{"formula": "subsurface interstitial O under the Ni/Si-terminated NiSi(010) surface", "case": "axes b < a < c, 1.7 O atoms/nm², most stable site 2.15 to 4.3 Å deep", "xc": "RPBE on rescaled rev-vdW-DF2 geometries", "remark": "the same calculation in rev-vdW-DF2 missed its lab check on pure metals; metastable, as a structure with a displaced host atom lies lower", "absorption energy (O referenced to gas-phase H2O − H2, negative = exothermic) [eV]": 2.63, "E − E(O on surface) [eV]": 3.47}
{"formula": "S at a subsurface interstitial site of the Si/Ti-terminated Ti5Si3(0001) surface", "case": "2.1 sulfur atoms per nm², in the most stable of the sites lying 2.15 to 4.3 Å under the surface", "xc": "r2SCAN+rVV10 on rescaled rev-vdW-DF2 geometries", "remark": "the same calculation in rev-vdW-DF2 missed its lab check on pure metals; the slab may have a lower magnetic state", "absorption energy (S referenced to gas-phase H2S − H2, negative = exothermic) [eV]": -3.10, "E − E(S on surface) [eV]": 0.17}